Computed values

* Σ3 (112)[1-10] symmetric tilt grain boundary of CsCl-structured RuAl with substitutional Ti on Al sites, with 2.29 solute atoms per square nanometre: r²SCAN minimum Ti-Ru internuclear distance 2.56 angstrom, minimum Ti-Al internuclear distance 3.00 angstrom, q_Bader(Ti solute) 1.47 e, dilation normal to the GB plane relative to the clean GB 0.03 angstrom